| Formula | Space group | Case | Functional | Remark | Formation energy (EF = Eg/2) [eV] |
|---|---|---|---|---|---|
| ZnTaO3F | P-1 | F on O's site, site 2i at 0.21 0.38 0.9, in the growth that favours it most | r2SCAN with HSE06 band edges | further charges may be stable | -0.34 |
| Cu8SiSe6 | Pmn21 | Cu vacancy, site 2a at 0 0.09 0, in the growth that favours it most | r2SCAN with HSE06 band edges | By its imaginary polar vibration the perfect crystal would distort at 0 K, and these numbers are for the undistorted form | -0.13 |
| In6Se7 | P21/m | substitutional bromine on the selenium site (Br_Se), site 2e at 0.83 0.25 0.97, in the growth that favours it most | r2SCAN+rVV10 with HSE06 band edges | further charges may be stable | 0.21 |
| Ag3AuSe2 | I4132 | Sr on Ag's site, in the growth that favours it most | r2SCAN with HSE06 band edges | - | 1.02 |
| PdTiO4 | I41md | hydrogen at an interstitial site (H_i), in equilibrium with the phases into which the crystal would decompose | r2SCAN with HSE06 band edges | further charges may be stable | -0.09 |
| RuPS | P21/c | substitutional nitrogen on the sulfur site (N_S), in the growth that favours it most | r2SCAN with HSE06 band edges | - | 2.77 |
| dialuminum triselenide | Cc | substitutional oxygen on the selenium site (O_Se), site 4a at 0.14 0.42 0.36, in the growth that favours it most | r2SCAN+rVV10 with HSE06 band edges | further charges may be stable | 0.84 |
| Cu2GeSe3 | Cc | interstitial Cu, in the growth that favours it most | r2SCAN with HSE06 band edges | - | 1.04 |
| Mg6ZrO8 | Fm-3m | substitutional chlorine on the oxygen site (Cl_O), site 24e at 0.24 0 0, in the growth that favours it most | r2SCAN with HSE06 band edges | further charges may be stable; The perfect crystal gains by a distortion that a defect or a carrier set off in another calculation, so it is probably unstable at 0 K, and these numbers are for the undistorted form | 0.28 |
| In(SeO3)(OH) | P-1 | substitutional tin on the indium site (Sn_In), site 2i at 0.31 0.69 0.49, in the growth that favours it most | r2SCAN with HSE06 band edges | further charges may be stable | 0.59 |
| CuAu-ordered GaAs0.5P0.5 | - | substitutional carbon on the phosphorus site (C_P), in the growth that favours it most | r2SCAN with HSE06 band edges | - | 1.32 |
| aluminum orthotantalate | C2/m | substitutional titanium on the tantalum site (Ti_Ta), in the growth that favours it most | r2SCAN with HSE06 band edges | - | 0.33 |